Calculated properties

Cs2H6MnNa [P-3m1]
functional: AM05+SOC
magnetic moment: 0.20 μB/atom

CoAl2TeO8 [Cmmm]
functional: HSEsol
magnetic moment: 0.08 μB/atom

tetragonal bilayer strontium ruthenate, +5.4% shear strain between [110] and [001]
functional: HSE06
magnetic moment: 0.33 μB/atom

AgCu2MnSe4 [P1]
functional: HSE06
magnetic moment: 0.25 μB/atom

CoNi3 [P63/mmc]
functional: r2SCAN
magnetic moment: 1.05 μB/atom
measured: CoNi3 (Fm-3m): saturation moment per atom 0.9 μB (extrapolated to 0 K and infinite field, magnetic induction)

CoIr2W [Amm2]
functional: BEEF-vdW
magnetic moment: 0.20 μB/atom

Co4FeGa2Mn [R-3m], R-3m order with 50% unlike pairs
functional: PBEsol
magnetic moment: 1.14 μB/atom

Co2PbV [Fm-3m]
functional: HSE06
remark: doubtful: the cell isn't fully relaxed
magnetic moment: 0.94 μB/atom

C2PtTb [Amm2], +1% uniaxial strain along [100]
functional: PBEsol
magnetic moment: 1.44 μB/atom

MnCr2SiSe6 [R3], -2% biaxial strain in the (0001) plane
functional: LDA
magnetic moment: 1.08 μB/atom

AlGaMn2 [P4/mmm]
functional: r2SCAN
magnetic moment: 1.38 μB/atom

Pu4S3Se [Pm-3m]
functional: SCAN+rVV10
magnetic moment: 2.89 μB/atom

TiCo [Pm-3m], +2% biaxial strain in the (110) plane
functional: r2SCAN
magnetic moment: 0.45 μB/atom

CoFe10Ni [P-1]
functional: HISS
magnetic moment: 2.61 μB/atom

BrO2U [Cmcm], +1.6% uniaxial strain along [100]
functional: vdW-DF2
magnetic moment: 0.25 μB/atom

Co2MnNi4Pt [Fmm2]
functional: v2-sregTM
magnetic moment: 1.27 μB/atom